Calculated properties

Calculations on a 3-atom tungsten nucleus on the surface of monolayer MoS2 (non-reacted adsorption configuration) with PBEsol (remark: the same calculation in r2SCAN+rVV10 missed its lab check; rests on an intact structure that is metastable against reacting with the surface) yield an energy of the heaped or upright form less the flat-lying form of -0.02 eV.